{"formula": "Co₄PdPt₃", "sg": "Cm", "xc": "DFT-PBEsol", "volume [Å³/atom]": 12.9}
{"formula": "TaSeTe", "sg": "P3m1", "case": "nanosheet, 2-layer-thick film", "xc": "r2SCAN+D3(BJ)", "cleavage energy [J m⁻²]": 0.48}
{"formula": "CsRbOsO₄ (100)", "sg": "I4̄", "case": "16.6-Å-thick slab", "xc": "HSEsol+SOC", "CBM depth below vacuum [eV]": 2.85}
{"formula": "MgRh₂Ga₄", "sg": "P4₂/mnm", "case": "neutral missing Ga atom, calculated in a cell of 28 atoms", "xc": "DFT-PBEsol", "DOS within ~0.4 eV of EF [states/eV per atom]": 0.391}
{"formula": "Hf2ZrIn3", "sg": "Cmmm", "case": "(010) surface, 19.7 Å film", "xc": "DFT-r2SCAN", "mean nearest-neighbour distance [Å]": 3.095, "slab thickness between the outermost nuclei [Å]": 17.86, "shortest interatomic distance [Å]": 3.062}
{"formula": "Sc₃Sb₂S (101̄0)", "sg": "P3̄m1", "case": "13.6-Å-thick slab", "xc": "HSEsol+SOC", "remark": "doubtful: it includes the strain energy of another functional's geometry", "E_surf [J m⁻²]": 1.38}
{"formula": "MgZn₄S₃Te₂ (112̄0)", "sg": "R3m", "case": "8.0-Å-thick slab", "xc": "HSE03", "remark": "doubtful: it includes the strain energy of another functional's geometry", "E_surf [J m⁻²]": 0.17}
{"formula": "Ti₄RhCo", "sg": "P4/mmm", "case": "neutral Rh on the Co site, calculated in a cell of 24 atoms", "xc": "DFT-HSE06", "DOS within ~0.4 eV of EF [states/eV per atom]": 0.464, "spin polarization around the Fermi energy [%]": 7.40}
{"formula": "AgCrTiS4", "sg": "I212121", "case": "Te substituting for S (next to 1 Ag, 2 Cr and 1 Ti), 1 in 16", "xc": "PBEsol+DMFT", "highest long-lived on-site d-electron moment in the paramagnetic (PM) phase [μ_B]": 3.110, "maximum instantaneous local moment of a d shell [μ_B]": 3.340}
{"formula": "double perovskite LiLa₂MoO₆", "xc": "DFT-r2SCAN", "calculated largest eigenvalue gap in the neighborhood of the Fermi level [eV]": 2.253, "calculated E_LUMO − E_HOMO [eV]": 0.282}
{"formula": "Nb₁₀Si₇", "sg": "P3̄1m", "case": "neutral interstitial Nb, 34-atom cell, Nb-rich growth conditions", "xc": "DFT-PBEsol", "formation enthalpy [eV]": 2.94}
{"formula": "In₄SbTe₃ (100)", "sg": "I4/mmm", "case": "9.2-Å-thick slab", "xc": "SOGGA", "remark": "doubtful", "DOS within ~0.2 eV of EF [states/eV per atom]": 0.407}
{"formula": "CsSnBi", "sg": "P63mc", "xc": "DFT-PBEsol", "remark": "doubtful", "mean clamped-ion dielectric constant": 22.97, "orientationally averaged refractive index in the long-wavelength limit": 4.793}
{"formula": "CaRhSi", "sg": "P4/nmm", "xc": "DFT (LDA)", "DOS within ~0.2 eV of EF [states/eV per atom]": 0.498}
{"formula": "Sr₂MnRh₄Sb₃", "sg": "P4̄m2", "xc": "mBEEF", "remark": "not the ground state", "DOS within ~0.4 eV of EF [states/eV per atom]": 0.599, "spin polarization around the Fermi energy [%]": -2.58, "max. atomic spin moment ms [μ_B]": 4.181}
{"formula": "ordered Si₀.₅Ge₀.₅", "sg": "R3", "case": "neutral missing Ge atom (site 3 of 4), calculated in a cell of 48 atoms", "xc": "DFT-r2SCAN", "average nearest-neighbor outward relaxation at the defect site [Å]": -0.268, "maximum host-atom displacement [Å]": 0.336}
{"formula": "Mn₂HfZr₂S₈", "sg": "C2/m", "xc": "PBEsol+DMFT", "highest long-lived on-site d-electron moment in the paramagnetic (PM) phase [μ_B]": 4.752, "maximum instantaneous local moment of a d shell [μ_B]": 4.779}
{"formula": "V₄Ru₃Co", "sg": "P4/mmm", "case": "Mo-on-Ru substitution (8-fold site), site fraction 1/12", "xc": "vdW-DF2", "remark": "doubtful: it includes the strain energy of another functional's geometry", "substitution energy [eV]": -0.19}
{"formula": "SrPdNiSb2", "sg": "P4/nmm", "case": "(100) surface, 9.0 Å film", "xc": "DFT-PBEsol", "DOS within ~0.2 eV of EF [states/eV per atom]": 0.508}
{"formula": "ordered Sr₀.₇₅Ca₀.₂₅F₂", "sg": "I4/mmm", "case": "Na-on-Ca substitution, site fraction 1/4", "xc": "N12", "total spin moment ms of the cell [μ_B]": 1.001, "max. atomic spin moment ms [μ_B]": 0.075}
{"formula": "Pd₅CuAl₆", "sg": "P2/m", "case": "neutral O in an interstitial position, 24-atom supercell, referenced to the pure elements", "xc": "DFT-PBEsol", "formation enthalpy [eV]": -1.50}
{"formula": "LaScC", "sg": "Pmmn", "case": "(010) surface, 18.3 Å film", "xc": "DFT-HSE06", "vacuum work function [eV]": 2.64}
{"formula": "CuAl₃As₂Se₂", "sg": "P4̄m2", "case": "Sb-on-As substitution, site fraction 1/8", "xc": "AM05", "remark": "doubtful: it includes the strain energy of another functional's geometry", "substitution energy [eV]": 0.95}
{"formula": "Cd5S3Se2", "sg": "Imm2", "case": "(010) surface, 10.5 Å film", "xc": "DFT-PBEsol", "valence band maximum below the vacuum level [eV]": 5.80}